Simulation summary

formula  system  method  remark  result
H interstitial at the asymmetric 70° (10 -6 -4 1)/(8 -6 -2 -9) grain boundary in hcp Ru  site 3 of 112, sorted from most to least stable with an ML potential, 0.99 solute atoms nm⁻²  r²SCAN + Landauer transport  this method missed its lab check on pure metals' clean boundaries  RA_doped − RA_clean -0.011 fΩ m²; ASR (area-specific resistance) 0.748 fΩ m²; electron reflection coefficient R (mean), (10 -6 -4 1) side incidence 51.2 %; electron reflection coefficient R (mean), (8 -6 -2 -9) side incidence 57.1 %; Landauer conductance divided by cross-sectional area 0.7234 ×10¹⁵ S/m²
solute B at the Σ11 (113) [1-10] symmetric tilt boundary of a bcc Mo bicrystal  solute in interstitial positions, 3.04 per nm² of boundary area  LAK + Landauer transport  the same calculation in r2SCAN missed its lab check on pure metals' clean boundaries; may not be converged  RA_doped − RA_clean 0.093 fΩ m²; ASR (area-specific resistance) 1.00 fΩ m²; R̄ 54.1 %; Landauer conductance divided by cross-sectional area 0.5395 ×10¹⁵ S/m²
O in the Σ = 5 (210) symmetric tilt boundary of fcc Ir, tilt axis [001]  solute in interstitial positions, 1.21 per nm² of boundary area  PBEsol + Landauer transport  the same calculation in r2SCAN missed its lab check on pure metals' clean boundaries; may not be converged  RA_doped − RA_clean 0.066 fΩ m²; ASR (area-specific resistance) 0.516 fΩ m²; R̄ 51.6 %; Landauer conductance divided by cross-sectional area 0.9992 ×10¹⁵ S/m²
Al in the Σ = 5 (210) symmetric tilt boundary of fcc Rh, tilt axis [001]  Rh-site substitution, solute areal density 3.1 nm⁻²  LAK + Landauer transport  the same calculation in r2SCAN missed its lab check on pure metals' clean boundaries; may not be converged  RA_doped − RA_clean 0.207 fΩ m²; ASR (area-specific resistance) 0.509 fΩ m²; R̄ 54.7 %; Landauer conductance divided by cross-sectional area 1.074 ×10¹⁵ S/m²